Simulation summary

* m-hafnium oxide, Lu_Hf–S_O center, charge +1, on the O site with 3 Hf at 2.04 to 2.14 Å, atom: S with 1 O at 1.72 Å, 3 Hf at 2.51 to 2.67 Å and 1 Lu at 2.69 Å, part of the defect: DFT-r2SCAN S Bader charge q (ground state) -0.15 e
* bare Cu(100), S atom (bonded to 2 H, and to Cu of the surface) of intact adsorbed H2S, coverage 0.99 per nm²: r2SCAN on r2SCAN+rVV10 geometries ground-state q_Bader(S) 0.01 e, final-state Bader charge of S, including the core-hole charge -0.17 e, Bader electron gain ΔN of the adsorbate in response to core ionization (overestimates the transferred charge) 0.67
* 2H-WS2 [P63/mmc], Cl on S's site next to Mo on W's site, 2H polytype, at the measured lattice, charge +1: DFT-r2SCAN average net Bader charge of 2 sulfur atoms at a distance of 4.6 Å from the defect centre -0.65 e
* bare, unpassivated (001) surface of the monoclinic polymorph of ZrO2, S atom (in C2H5S; bonded to C, and to 2 Zr of the surface) of reacted EtSH (split into C2H5S (on Zr) and H (on O)), at a coverage of 0.93/nm²: r2SCAN on r2SCAN+rVV10 geometries (remark: the surface is metastable, as it has a lower form; other products may be lower) ground-state q_Bader(S) -0.64 e, final-state Bader charge of S, including the core-hole charge -0.38 e, Bader electron gain ΔN of the adsorbate in response to core ionization (overestimates the transferred charge) 0.34
* AlN [P63mc], cleavage through a sheet of S on N sites in the (10-10) plane, wurtzite structure, 1.62 S per nm² or 1 per 4 primitive cells of the plane, neutral cell, cut between atomic planes 1.79 Å apart, with Al and N outermost on both sides, with S on the relaxed surface after cleaving: DFT-r2SCAN partial charge on sulfur from Bader analysis -1.61 e, shortest S-Al interatomic distance 2.251 angstrom, vertical position of S with respect to the outermost host atom (positive outward) 0.37 angstrom, S site moment, m(S) 0.02 Bohr magnetons
* β-Ga2O3 (010) surface without adsorbates, S atom (bonded to H and C, and to Ga of the surface; donating an H bond to O) of intact adsorbed EtSH, at a coverage of 0.73/nm²: r2SCAN on r2SCAN+rVV10 geometries (remark: the surface is metastable, as it has a lower form; at best metastable, as a reacted form is lower) ground-state q_Bader(S) -0.16 e, final-state Bader charge of S, including the core-hole charge -0.15 e, Bader electron gain ΔN of the adsorbate in response to core ionization (overestimates the transferred charge) 0.33
* zinc-blende ZnS(110) with as many H2S as top-layer Zn, one in three dissociated to SH and H, surface S atom (bonded to H, and to 2 O of the adsorbate; 0.9 Å above the adsorbate-free surface's top heavy atom) beside reacted O3 (split into HO2 (with H from the slab, on S) and HOS (with SH from the slab, on Zn)), at a coverage of 0.82/nm²: r2SCAN on r2SCAN+rVV10 geometries (remark: the surface is metastable, as it has a lower form; other products may be lower; less sure, as electrons probably drifted into a level that the hole pulls down) final-state Bader charge of S, including the core-hole charge 1.28 e
* additional S atom in a-W2N, in one cell, at the most stable site, with nearby atoms W 2.35, W 2.37, W 2.47, W 2.49, W 2.53, N 2.62, N 2.66 Å away: DFT-r2SCAN (remark: a most stable site has a host atom moved to another place, and a lower one may have been missed; a learned potential made the glass) S net atomic charge (Bader partitioning) -0.93 e, approximate partial molar volume of sulfur (per atom) 7.6 Å^3, maximum host-atom displacement d_max (found for nitrogen) 3.33 angstrom